First-principles data

Crystal, Symmetry, Method, Remark, Result
Co2FePd, #156, EAM (force field), -, isotropic shear modulus μ (Hill approximation) 52.80 GPa; Young's modulus (Voigt–Reuss–Hill average) 143.0 GPa; C11 239.4 GPa; C12 147.8 GPa; C13 105.3 GPa; C33 277.0 GPa
BaIrPtO6, P312, LDA, doubtful: it includes the strain energy of another functional's geometry, ΔE_f -1.45 eV/atom
CoCr2O6Sn, #146, HSE06, -, largest on-site spin moment 2.900 μ_B
Fe4GaTi3, #123, SCAN, -, mean atomic volume 12.4 Å³/atom